Computed values

Calculations on the reaction O-Al(iBu)2* + H2O → O-Al(iBu)(OH)* + isobutane (co-reactant's ligand exchange; following O-H* + Al(iBu)3 → O-Al(iBu)2* + isobutane; the grafted Al is bonded to one O and one OH of the surface) on α-cristobalite SiO₂(101) surface with 4.9 single silanol groups/nm² (cell area 1.63 nm²) with rev-vdW-DF2//r²SCAN+rVV10 (remark: not checked against measurements; includes a rearrangement of the surface) yield a binding energy of the reactant to the surface (negative if bound) of -0.84 eV.
With r²SCAN+rVV10, we obtain for the reaction SiH3CH3(g) → SiH3* + CH3* (dissociative adsorption; SiH3 goes to the Ge rest atom and CH3 to the Ge adatom) at an adatom and the nearest rest atom (bare Ge and bare Ge) on clean Ge(111) 2×2 surface with Ge adatoms (1.66 nm² supercell) (remark: not checked against measurements) an E_ads of the unreacted molecule (negative = bound) of -0.33 eV and a reaction energy ΔE, separated reactants → product of -0.87 eV.